DFT results

compound  method  remark  result
Ag (111)/corundum-type Ga$_2$O$_3$ (0001) interface  r²SCAN+rVV10 with HSE06 band edges  -  n-type Schottky barrier height 2.14 eV
FeNi (001)/MgS (100) interface  r²SCAN+rVV10 with HSE06 band edges  this method failed a lab check: a barrier's change between two metals on one substrate  n-type Schottky barrier height 0.386 eV; p-type Schottky barrier height 3.45 eV
ZrGe on Ge(111)  r²SCAN with HSE06 band edges  -  n-type Schottky barrier height 0.163 eV; p-type Schottky barrier height 0.490 eV
NiAl (110)/Ca$_3$AsN (100) interface  r²SCAN+rVV10 with HSE06 band edges  this method failed a lab check: a barrier's change between two metals on one substrate  n-type Schottky barrier height 1.27 eV; p-type Schottky barrier height 0.357 eV
Ag (111)/TeO$_2$ (101) interface  r²SCAN+rVV10 with HSE06 band edges  -  n-type Schottky barrier height 1.38 eV
Cu (110)/trigonal GeO$_2$ (10$\bar{1}$1) interface  r²SCAN+rVV10 with HSE06 band edges  this method failed a lab check: a barrier's change between two metals on one substrate  n-type Schottky barrier height 1.34 eV; p-type Schottky barrier height 4.09 eV
Fm-3m TiN(100) on Pmn21 Cu2CdSiS4(010)  r²SCAN+rVV10 with HSE06 band edges  this method failed a lab check: a barrier's change between two metals on one substrate  n-type Schottky barrier height 0.355 eV; p-type Schottky barrier height 2.00 eV
Pm-3m YMg(100) on R-3m B6O(10-11), fit 2  r²SCAN+rVV10 with HSE06 band edges  this method failed a lab check: a barrier's change between two metals on one substrate  n-type Schottky barrier height 0.897 eV; p-type Schottky barrier height 1.91 eV
Au(111) on YVO4(110) (zircon structure)  r²SCAN+rVV10 with HSE06 band edges  -  n-type Schottky barrier height 0.741 eV
Cu (111)/Ho$_2$O$_2$Se (0001) interface  r²SCAN+rVV10 with HSE06 band edges  this method failed a lab check: a barrier's change between two metals on one substrate; 4f levels left out  n-type Schottky barrier height 1.64 eV; p-type Schottky barrier height 1.32 eV
FeCo (110)/Lu$_2$O$_3$ (110) interface  r²SCAN+rVV10 with HSE06 band edges  this method failed a lab check: a barrier's change between two metals on one substrate  n-type Schottky barrier height 2.14 eV; p-type Schottky barrier height 3.57 eV
NbAs (103)/Gd$_2$O$_3$ (110) interface  r²SCAN+rVV10 with HSE06 band edges  this method failed a lab check: a barrier's change between two metals on one substrate; 4f levels left out  n-type Schottky barrier height 1.98 eV; p-type Schottky barrier height 3.41 eV
SmRh (110)/orthorhombic SrZrO$_3$ (001) interface  r²SCAN+rVV10 with HSE06 band edges  this method failed a lab check: a barrier's change between two metals on one substrate; 4f levels left out  n-type Schottky barrier height 1.31 eV; p-type Schottky barrier height 3.99 eV
Ag (110)/CuInS$_2$ (101) interface, coincidence cell 3  r²SCAN+rVV10 with HSE06 band edges  this method failed a lab check: a barrier's change between two metals on one substrate  n-type Schottky barrier height 0.443 eV; p-type Schottky barrier height 0.746 eV
Pm-3m HoHg(100) on Fd-3m Co3O4(100)  r²SCAN+rVV10 with HSE06 band edges  this method failed a lab check: a barrier's change between two metals on one substrate; 4f levels left out  n-type Schottky barrier height 1.13 eV; p-type Schottky barrier height 2.07 eV
Au (110)/MgB$_7$ (010) interface, coincidence cell 2  r²SCAN+rVV10 with HSE06 band edges  this method failed a lab check: a barrier's change between two metals on one substrate  n-type Schottky barrier height 1.52 eV; p-type Schottky barrier height 0.635 eV
Fm-3m ErAs(100) on P63/mmc InGaO3(0001), fit 2  r²SCAN+rVV10 with HSE06 band edges  this method failed a lab check: a barrier's change between two metals on one substrate; 4f levels left out  n-type Schottky barrier height -0.0144 eV; p-type Schottky barrier height 3.31 eV
Zr (0001)/WS$_2$ (0001) interface, coincidence cell 2  r²SCAN+rVV10 with HSE06 band edges  this method failed a lab check: a barrier's change between two metals on one substrate  n-type Schottky barrier height 0.599 eV; p-type Schottky barrier height 0.905 eV
Zr (0001)/SnO (001) interface  r²SCAN+rVV10 with HSE06 band edges  this method failed a lab check: a barrier's change between two metals on one substrate  n-type Schottky barrier height -0.236 eV; p-type Schottky barrier height 0.478 eV
MgPd (100)/hexagonal CdS (11$\bar{2}$0) interface  r²SCAN+rVV10 with HSE06 band edges  this method failed a lab check: a barrier's change between two metals on one substrate  n-type Schottky barrier height 0.356 eV; p-type Schottky barrier height 1.84 eV
Cd$_2$SeTe (001) with a PdGe overlayer  r²SCAN with HSE06 band edges  this method failed a lab check: a barrier's change between two contacts on one III–V crystal; this method failed a lab check: a barrier's change between two nitrides or other such compounds on Si or Ge  n-type Schottky barrier height 0.0713 eV; p-type Schottky barrier height 1.03 eV
HfH$_2$ (101)/AgAlTe$_2$ (110) interface  r²SCAN+rVV10 with HSE06 band edges  this method failed a lab check: a barrier's change between two metals on one substrate  n-type Schottky barrier height 0.956 eV; p-type Schottky barrier height 1.01 eV
Pm-3m SrTl(110) on Cmcm Al2TiO5(010)  r²SCAN+rVV10 with HSE06 band edges  this method failed a lab check: a barrier's change between two metals on one substrate  n-type Schottky barrier height 0.422 eV; p-type Schottky barrier height 4.30 eV
CoSi$_2$ (111)/Ag$_3$PSe$_4$ (110) interface  r²SCAN+rVV10 with HSE06 band edges  this method failed a lab check: a barrier's change between two metals on one substrate  n-type Schottky barrier height 0.827 eV; p-type Schottky barrier height 0.500 eV